First-principles data

Calculations on an aluminum antisite on the nitrogen site in wurtzite AlN (μ_tot(q = 0) = 2 μB, μ_tot(q = -1) = 1 μB) with DFT-HSE06 (remark: such values missed their lab check) yield a spectral width of the emission at T = 0 K (e⁻ capture, initial q = 0) of 0.48 eV and a spectral width of the emission at T = 0 K (h⁺ capture, initial q = -1) of 0.49 eV.